Computed values

With DFT (r2SCAN), we obtain for chlorine replacing sulfur (ClS) in Li$_{2}$CuAsS$_{4}$ [I$\bar{4}$2m, tetragonal] (1 in 20) a calculated HOMO-LUMO gap of 0.203 eV.
With rVV10, we obtain for a neutral nitrogen vacancy (VN) (site 2 of 2) in CoN$_{2}$O$_{2}$I [Pnma, orthorhombic] (48-atom cell) a calculated HOMO-LUMO gap of 0.302 eV.
Calculations on Re substituting for Mg in antifluorite Mg2Ge [Fm-3m] (1 in 16) with DFT-PBEsol (remark: doubtful: the moment doesn't fit the electron count, so bands are partly filled on this k-mesh) yield a calculated HOMO-LUMO gap of 0.000 eV.
With hybrid DFT (HSE06), we obtain for palladium replacing tin (PdSn) in stannite Cu$_{2}$ZnSnSe$_{4}$ (1 in 4) (remark: doubtful: a missing or small moment may come from starting with too little spin, or none) a calculated HOMO-LUMO gap of 0.000 eV.
Calculations on a neutral aluminum antisite on the indium site (AlIn) (site 2 of 6) in In$_{3}$AlNP$_{3}$ [Cm, monoclinic] (48-atom cell) with hybrid DFT (HSE06) yield a calculated HOMO-LUMO gap of 0.000 eV.
With SCAN0, we obtain for Sr$_{8}$Sn$_{4}$PO$_{15}$ [Cmm2, orthorhombic] a calculated HOMO-LUMO gap of 1.867 eV and a maximum local spin moment of 0.382 Bohr magnetons.
With optB88-vdW, we obtain for Sn3Si5C2Ge6 [P1] a calculated HOMO-LUMO gap of 0.000 eV.
With RS-DDH, we obtain for Na substituting for Ge in α-PbO2-type GeO2 [Pbcn] (1 in 16) a calculated HOMO-LUMO gap of 2.190 eV, a total spin moment m$_{s}$ of the cell of 3 Bohr magnetons and a maximum local spin moment of 0.677 Bohr magnetons.
Calculations on iron replacing zinc (FeZn) in cubic ZnO$_{2}$ (12.5% Fe) with DFT-PBEsol yield a calculated HOMO-LUMO gap of 0.000 eV.
Calculations on the neutral oxygen interstitial (O$_{i}$) in InGaSeTe [P3m1, trigonal] (36-atom cell) with DFT (LDA) yield a calculated HOMO-LUMO gap of 0.023 eV.
Calculations on a neutral H interstitial in CdHg5STe5 [Cm] (36-atom cell) with hybrid DFT (HSE06) yield a calculated HOMO-LUMO gap of 0.000 eV.
Calculations on phosphorus replacing selenium (PSe) in CdInAlSe$_{4}$ [I$\bar{4}$, tetragonal] (1 in 20) with DFT (LDA) yield a calculated HOMO-LUMO gap of 0.545 eV.